With DFT-r2SCAN, we obtain for Ru3Zr2Hf (P4/mmm) a mean Bader basin volume (Hf) of 13.0 Å³, a mean Bader basin volume (Zr) of 13.0 Å³ and a mean Bader basin volume (Ru) of 21.3 Å³.
Calculations on Ba3SrPo4 (Cmmm) with r2SCAN+rVV10 yield a mean Bader basin volume (Ba) of 30.2 Å³, a mean Bader basin volume (Sr) of 22.3 Å³ and a mean Bader basin volume (Po) of 60.0 Å³.